Computed values

With r2SCAN on r2SCAN+rVV10 geometries, we obtain for a (100)-cut slab of alpha-PbO2-type TiO2 (Pbcn) with 10 cationic layers and vacuum on both sides (indices defined for lattice constants 4.5, 5.5, 4.9 Å, nothing adsorbed) (remark: not checked against measurements; these methods wrongly put other TiO2 phases below rutile) an energy with the rutile-structured bulk (P42/mnm) taken as zero of 228.0 meV per cation and a bulk energy difference ΔE (parent crystal minus P42/mnm rutile) of -19.5 meV per cation.